Calculated properties

MACE-MPA-0 (machine-learned potential) gives monoclinic CsKNaI₃ in #12 a bulk modulus of 11 GPa. GGA-PBEsol predicts that tetragonal Zr₄In₂N in #141 has a bulk modulus of 128 GPa. MEAM (force field) gives orthorhombic MnFe₂Ni₃ in #38 a bulk modulus of 170 GPa. rVV10 predicts that AgSb2Te4 in R-3m has a bulk modulus of 43 GPa. GGA-PBEsol gives Mg3Y2 in P4/mmm a bulk modulus of 43 GPa. vdW-DF3-opt2 predicts that beta-cristobalite SiO₂ in #122 has a bulk modulus of 26 GPa. Experimentally, SiO2 (amorphous) has a bulk modulus of 36.9 GPa. GGA-PBEsol gives tetragonal CaRh₂GaSi in #129 a bulk modulus of 135 GPa. PET-OMAD-S (machine-learned potential) predicts that orthorhombic Nb₁₂Ta₃Mo in #38 has a bulk modulus of 158 GPa.